Simulation summary

When Zn3PdSr3 in C2/m is calculated with r2SCAN meta-GGA, the mean net atomic charge of Sr from Bader analysis is 1.26 e, the mean net atomic charge of Pd from Bader analysis is -1.26 e and the mean net atomic charge of Zn from Bader analysis is -0.84 e.